trigonal ZrSn3O8 (zirconium tin oxide) (P3m1, trigonal) | DFT-PBE | calculated band gap: 2.12 eV
TaNbO5 (Pm) | DFT-PBEsol | calculated band gap: 2.03 eV
B1 ErSb, under biaxial strain of +1% in the (111) plane | DFT (LDA) | calculated band gap: 0.00 eV
SnSiC2 (P-4m2) | GW (G0W0 from LDA) | calculated band gap: 1.85 eV
orthorhombic In2GaN2As (Imm2, orthorhombic) | revPBE+D3(BJ) | calculated band gap: 0.00 eV
rhombohedral BiMn2ScO6 (bismuth manganese scandium oxide) (R3, rhombohedral), under biaxial strain of -1.6% in the (0001) plane | LDA+U | calculated band gap: 0.45 eV
InAl3As4 (Amm2), -1.5% biaxial strain in the (010) plane | PBE0@PBE | calculated band gap: 2.43 eV
zinc-blende AlP (F-43m, cubic) | GW (G0W0 from PBE) | calculated band gap: 2.37 eV; vs observed: band gap 2.52 eV (0 K, indirect)
monoclinic I2O5 (P21/c, monoclinic), +3% biaxial strain parallel to (010), zero out-of-plane strain | HSE06@PBE | calculated band gap: 4.05 eV
orthorhombic SnSe (tin selenide) (Cmcm, orthorhombic), constrained to the PbSe lattice | r²SCAN+rVV10 | calculated band gap: 0.59 eV; vs observed: unstrained SnSe (phase not stated): band gap 0.9 eV (indirect, bulk)
B-Ta2O5 (C2/c, monoclinic), under biaxial strain of +1.2% in the (001) plane | HSE06@PBE | calculated band gap: 4.92 eV; vs observed: unstrained Ta2O5 (phase not stated): band gap 4.0 eV
monoclinic BaSbCl (Cc, monoclinic), +1.5% uniaxial strain parallel to [010] | DFT-PBE | calculated band gap: 0.16 eV